First-principles data

r2SCAN+rVV10 predicts that polar orthorhombic (Pca21) HfO2 with Nb on 12.5% of the cation sites and N on 6.25% of the anion sites (stress-free, one quasi-random Hf28Nb4O60N4 cell) has a ⟨Z*⟩ of Nb of 5.99 e, a ⟨Z*⟩ of Hf of 5.28 e, a ⟨Z*⟩ of O of -2.65 e and a ⟨Z*⟩ of N of -3.13 e.
r2SCAN+rVV10 gives P21/c ZrO2 co-doped with 12.5% Nb on the cation sublattice and 6.25% N on the anion sublattice (0 GPa, Zr28Nb4O60N4 quasirandom supercell, single configuration) a ⟨Z*⟩ of Nb of 6.12 e, a ⟨Z*⟩ of Zr of 5.37 e, a ⟨Z*⟩ of O of -2.70 e and a ⟨Z*⟩ of N of -3.23 e.
r2SCAN+rVV10 gives polar orthorhombic (Pca21) Hf0.5Zr0.5O2 with Nb on 12.5% of the cation sites and N on 6.25% of the anion sites (stress-free, one quasi-random Hf14Zr14Nb4O60N4 cell) a ⟨Z*⟩ of Nb of 6.09 e, a ⟨Z*⟩ of Hf of 5.29 e, a ⟨Z*⟩ of Zr of 5.42 e, a ⟨Z*⟩ of O of -2.69 e and a ⟨Z*⟩ of N of -3.23 e.
r2SCAN+rVV10 gives Nb- and N-doped o-HfO2 (Pca2₁), Nb on 6.25% of cation sites and N on 3.12% of anion sites (0 GPa, Hf30Nb2O62N2 quasirandom supercell, single configuration) a ⟨Z*⟩ of Nb of 6.00 e, a ⟨Z*⟩ of Hf of 5.24 e, a ⟨Z*⟩ of O of -2.63 e and a ⟨Z*⟩ of N of -3.18 e.